Na3Ba3PBi2 (10-10) (No. 189), 7.2 Å film
functional: MACE-MPA-0 (machine-learned potential)
surface energy γ: 0.52 J m-2

TiNbAl (11-20) (No. 194), 9.2 Å film
functional: SCAN+rVV10
surface energy γ: 2.46 J m-2

TaReSi (10-10) (No. 189), 5.9 Å film
functional: r2SCAN meta-GGA
surface energy γ: 2.82 J m-2

Sr4SbBr5 (010) (No. 12), 4.6 Å film
functional: DFT (PBEsol)
surface energy γ: 0.36 J m-2

BaGaAl (P-6m2), (11-20) surface, 8.9 Å film
functional: SCAN+rVV10
remark: doubtful: it includes the strain energy of another functional's geometry
surface energy γ: 0.96 J m-2

SrMgPtGa2 (Imm2), (100) surface, 8.7 Å film
functional: DFT (PBEsol)
surface energy γ: 1.01 J m-2

Mn2Fe3Ni2 (100) (No. 12), 14.8 Å film
functional: SCAN+rVV10
remark: not the ground state; doubtful: it includes the strain energy of another functional's geometry
surface energy γ: 2.19 J m-2

Ti2InN MAX phase (10-10), 10.6 Å film
functional: HSE06 hybrid DFT
remark: doubtful: it includes the strain energy of another functional's geometry
surface energy γ: 2.32 J m-2

GeSiO4 (001) (No. 113), 16.8 Å film
functional: r2SCAN meta-GGA
surface energy γ: 2.78 J m-2

Cs2AgCuBr6 (100) (No. 139), 3.7 Å film
functional: r2SCAN meta-GGA
surface energy γ: 0.19 J m-2

In2Ga3As2Sb3 (100) (No. 44), 8.6 Å film
functional: MACE-MPA-0 (machine-learned potential)
surface energy γ: 0.42 J m-2

Rb5Cl4I (100) (No. 139), 9.6 Å film
functional: WC
surface energy γ: 0.22 J m-2

Mg3Au2Zn (101) (No. 123), 9.4 Å film
functional: SevenNet-0 (machine-learned potential)
surface energy γ: 0.78 J m-2

CoNiCu3 (11-20) (No. 160), 3.7 Å film
functional: DFT (PBEsol)
surface energy γ: 2.29 J m-2

In4N3As (P3m1), (11-20) surface, 9.2 Å film
functional: PBEsol+D3(BJ)
remark: doubtful: it includes the strain energy of another functional's geometry
surface energy γ: 1.02 J m-2

RbAuTe (11-20) (No. 194), 9.4 Å film
functional: r2SCAN meta-GGA
surface energy γ: 0.21 J m-2

Y4Zn3Al (10-10) (No. 166), 4.3 Å film
functional: HSE06 hybrid DFT
remark: doubtful: it includes the strain energy of another functional's geometry
surface energy γ: 1.25 J m-2

Ti6ZnAs2 (10-10) (No. 189), 11.9 Å film
functional: MACE-MPA-0 (machine-learned potential)
surface energy γ: 1.55 J m-2

ZrGe3 (001) (No. 63), 11.5 Å film
functional: r²SCAN+SOC
remark: doubtful: it includes the strain energy of another functional's geometry
surface energy γ: 0.96 J m-2

TaRh2Zn (100) (No. 139), 6.1 Å film
functional: WC
remark: doubtful: it includes the strain energy of another functional's geometry
surface energy γ: 2.82 J m-2

Mg3Y2Sc (110) (No. 123), 7.8 Å film
functional: DFT-LDA
remark: doubtful: it includes the strain energy of another functional's geometry
surface energy γ: 1.18 J m-2

Zr4RhGa (I422), (100) surface, 13.3 Å film
functional: HSE12
remark: doubtful: it includes the strain energy of another functional's geometry
surface energy γ: 1.92 J m-2

UTcC2 (Pnma), (001) surface, 11.0 Å film
functional: r²SCAN+D3(BJ)
surface energy γ: 3.12 J m-2

BaV2CoO8 (11-20) (No. 147), 7.7 Å film
functional: SevenNet-l3i5 (machine-learned potential)
surface energy γ: 0.35 J m-2